Simulation summary

Crystal; Case; Theory; Remark; eQV_zz/h at the ⁵³Cr nucleus [MHz]
Si-I; interstitial Cr paired with substitutional Ge, charge +1, spin 5/2, about C2v symmetry, nucleus: Cr with 9 Si at 2.47 to 2.76 Å and 1 Ge at 2.78 Å, part of the defect and with the most spin; PBEsol on HSE06 geometries; not checked against measurements; -0.36